Calculated properties

r2SCAN run on ordered Ga0.2Al0.8As (space group No. 119), ε_[110] = -1%, uniaxial finished: orientationally averaged effective hole mass (harmonic average) = 0.274 m0, strain energy = 0.593 meV per atom, uniaxial normal stress (compression negative) = -0.806 GPa
GAM run on C26H10F4S4 (space group No. 14), 2 GPa finished: CBM effective mass = 4.37 m0
r2SCAN0 run on Cd3Be5S4Se4 (space group No. 156) finished: computed bandgap = 2.6 eV
PBEsol run on ScAl3BN5 (space group No. 160) finished: orientationally averaged effective hole mass (harmonic average) = 0.742 m0
SevenNet-0+D3(BJ) (machine-learned potential) run on ordered Cd0.8Hg0.2S0.8Te0.2 (space group No. 8), (001) biaxial strain, ε_∥ = +1.6%, ε_⊥ = 0 finished: strain energy = 4.705 meV per atom, avg. in-plane stress (+ = tension) = 1.674 GPa
r2SCAN run on BaLi2O2 (space group No. 141) finished: enthalpy of formation = -2.2 eV atom⁻¹
MACE-MPA-0 (machine-learned potential) run on CaPbHgO2Cl2 (space group No. 8) finished: Voigt–Reuss–Hill shear modulus = 14.18 GPa, VRH Young's modulus = 37.98 GPa, Hill-averaged Poisson ratio = 0.340, polycrystalline longitudinal sound velocity = 3.119 km/s, transverse sound velocity v_t of the polycrystalline aggregate = 1.537 km/s, θ_D from elastic constants = 184.0 K
r2SCAN run on Cs4Li3AgTi2Te8 (space group No. 5), biaxial ε_∥ = +1%, (001) plane finished: volume per atom = 38 Å³/atom